Calculated properties

- rhombohedral Bi2RuScO6 [R3, rhombohedral], bismuth-site tin (site 1 of 2), 1 in every 6 substituted: DFT (PBEsol) (remark: doubtful) N(E) within ~0.4 eV of EF 0.389 states/eV per atom, degree of spin polarisation around EF -66.39 %
- NbMoTe4 [P-6m2], neutral Te interstitial, 24-atom cell: optB88-vdW N(E) within ~0.4 eV of EF 0.359 states/eV per atom
- cubic TiTaRe2 [Fm-3m, cubic], neutral titanium antisite on the tantalum site, cell size N_atoms = 32: DFT (r2SCAN) N(E) within ~0.4 eV of EF 0.546 states/eV per atom
- SrPtAs [P63/mmc]: DFT (PBE) (remark: doubtful) N(E) within ~0.4 eV of EF 0.552 states/eV per atom
- CsCl-type AuZn, neutral interstitial boron atom, cell size N_atoms = 32: DFT (r2SCAN) N(E) within ~0.4 eV of EF 0.231 states/eV per atom
- CoIr3Si4 [Pm]: PBE+rVV10L N(E) within ~0.4 eV of EF 0.384 states/eV per atom, ΔE_mix vs. Pnma IrSi and Pnma CoSi 7.077 meV per atom
- NaLiGaH2 [I4mm]: PBE+D4 N(E) within ~0.4 eV of EF 0.095 states/eV per atom
- tetragonal CsOs2O6 [I4_1/amd, tetragonal], oxygen-site carbon, 1 in every 24 substituted: DFT (r2SCAN) (remark: doubtful: the average over energy may be far from the value at the Fermi level itself, and can even change the other way) N(E) within ~0.4 eV of EF 0.518 states/eV per atom